r2SCAN run on NaW2O6 (P-4m2) finished: net magnetic moment μ = 0.11 μB per atom